## Ta2Ag9Ni (P4/mmm), on the lattice of Ta2Pt9Ni
PBEsol results
density of states within about 0.4 eV of the Fermi energy: 1.056 states/eV per atom
spin polarization near the Fermi level: -0.73 %
shear modulus (VRH average): 30.80 GPa
isotropic Young's modulus in the Voigt–Reuss–Hill (VRH) scheme: 88.42 GPa
C11: 234.3 GPa
C12: 222.4 GPa

## YHgPb (P63mc)
MACE-MPA-0 (machine-learned potential) results
remark: doubtful: it relaxed to a cell whose proportions differ from the given one's by over 8%
heat of formation: -0.29 eV/atom

## CsCl-type YSb (Pm-3m)
vdW-DF-cx results
density of states within about 0.2 eV of the Fermi energy: 0.936 states/eV per atom

## BaMgSi (P63/mmc)
r2SCAN results
shear modulus (VRH average): 29.14 GPa
isotropic Young's modulus in the Voigt–Reuss–Hill (VRH) scheme: 69.35 GPa
C11: 90.94 GPa
C12: 21.67 GPa
C13: 19.57 GPa
C33: 47.84 GPa

## AgZnGaS3 (Cm), +2% equibiaxial strain in (001), other strain components zero
HSE06 results
computed bandgap energy: 1.79 eV

## FeGaO3 (P63/mmc), ↑↑↓↓
PBEsol results
mean nearest-neighbour distance: 1.950 angstrom

## Cu3Au-type Pt3In, +0.8% uniaxial deformation along [110]
HSE06 results
density of states within about 0.2 eV of the Fermi energy: 0.524 states/eV per atom
mean Fermi velocity ⟨v_F⟩: 5.644 10⁵ m/s

## Cd2Hg3S2Se3 (Cm), -3.6% equibiaxial strain in (100), other strain components zero
r2SCAN results
strain energy E_s: 29.87 meV per atom
avg. in-plane stress (+ = tension): -4.941 GPa

## BaSrCo4P8 (P4/mmm), at a pressure of 6 GPa
MACE-MPA-0 (machine-learned potential) results
mean atomic volume: 16.2 Å³ per atom

## GdCoPb5 (P4/mmm), (001) biaxial strain, ε = +1%
HISS results
computed bandgap energy: 0.00 eV

## FeCo4Pt (P6/mmm)
PBEsol results
a: 3.981 angstrom
cell length c: 5.023 angstrom
calculated density: 11.72 g/cm3
mean nearest-neighbour distance: 2.370 angstrom

## ZrSn3S7Te (P3m1)
LDA results
density of states within about 0.4 eV of the Fermi energy: 0.173 states/eV per atom

## Ru2VCr2N5 (R3m)
PBEsol results
remark: doubtful
mean atomic volume: 9.1 Å³ per atom

## CoIn2 (Fddd), at a pressure of 5 GPa
HSE06 results
density of states within about 0.4 eV of the Fermi energy: 0.434 states/eV per atom

## RuCoPtAl (F-43m)
SOGGA results
density of states within about 0.2 eV of the Fermi energy: 0.971 states/eV per atom
mean Fermi velocity ⟨v_F⟩: 1.778 10⁵ m/s
spin polarization near the Fermi level: 16.05 %
maximum site-projected spin moment: 1.180 μB

## Tl2CuMnCl6 (C2/m), parallel magnetic moments
LDA results
magnetic moment: 0.40 μB/atom

## CoNi5Te8 (F-43m)
SevenNet-l3i5 (machine-learned potential) results
mean atomic volume: 21.9 Å³ per atom

## LiZrRhSi (F-43m)
PBEsol results
average electron effective mass: 0.45 m₀

## La2TaNbO8 (P2), strained +0.75% in shear between [100] and [010]
PBEsol results
reciprocal of the direction-averaged inverse hole effective mass: 1.872 m₀
strain energy E_s: 0.141 meV per atom
τ: 0.450 GPa

## TaCo4Au (F-43m), ferromagnetic (001) sheets with alternating magnetization
r2SCAN results
mean atomic volume: 12.6 Å³ per atom

## Sr2PdCd (P4/mmm)
AM05 results
remark: doubtful
mean Fermi velocity ⟨v_F⟩: 5.308 10⁵ m/s

## Co5Mo3 (P4/mmm)
r2SCAN+rVV10 results
density of states within about 0.4 eV of the Fermi energy: 0.730 states/eV per atom
spin polarization near the Fermi level: -22.40 %
maximum site-projected spin moment: 1.898 μB

## L12 Ni3Sn (Pm-3m), -2.4% uniaxial deformation along [001]
MS-B86bl results
mean Fermi velocity ⟨v_F⟩: 1.550 10⁵ m/s
strain energy E_s: 3.159 meV per atom
uniaxial stress (+ tensile, − compressive): -3.371 GPa

## NiAgPt5 (R3m)
PBEsol results
density of states within about 0.2 eV of the Fermi energy: 1.477 states/eV per atom
spin polarization near the Fermi level: -21.11 %
maximum site-projected spin moment: 0.681 μB

## Mg2AlTaO6 (R3)
MACE-MPA-0 (machine-learned potential) results
C44: 90.98 GPa
ν_H: 0.272
longitudinal sound speed in the polycrystalline material: 7.381 km s⁻¹
polycrystalline transverse sound velocity: 4.131 km s⁻¹
Debye temperature from elastic constants: 627.3 K

## RbK2P (P4/mmm), P4/mmm order with 33% unlike pairs
RPA@r2SCAN results
energy difference ΔE with respect to the Fm-3m ordered configuration: 294.7 meV per atom

## HgSnBi2 (P4/mmm)
r2SCAN results
heat of formation: 0.17 eV/atom

## Mo2SSe2Te (P3m1), (0001) biaxial strain, ε = +3%
r2SCAN+rVV10 results
perpendicular strain ε_⊥ along the (0001) normal: -1.375 %

## Cs6H2ClF3 (Cm)
WC results
remark: doubtful: it includes the strain energy of another functional's geometry
heat of formation: -1.71 eV/atom

## CsGeBiI6 (P312)
mBEEF results
heat of formation: -0.81 eV/atom

## Pd5Ag (C2/m)
HSE06 results
density of states within about 0.2 eV of the Fermi energy: 0.926 states/eV per atom

## Co2AlInO8 (P-1), in the ferromagnetic phase
r2SCAN results
magnetic moment: 0.33 μB/atom